Calculated properties

Crystal	System	Method	Remark	C_Q(¹⁷O) [MHz]
a-InGaZnO4 (low density, 5.53 g/cc)	O atom (bonded to 1 In, 1 Ga and 1 Zn; 2.84 Å from the defect) at interstitial H (charge -1; as H on metal; nearest metals Zn at 1.6 Å, Zn at 1.7 Å, In at 3.2 Å, In at 3.4 Å and Zn at 3.4 Å)	HSE06 on r2SCAN geometries	such values missed their lab check; a learned potential made the glass; usually not the lowest form at this charge	5.24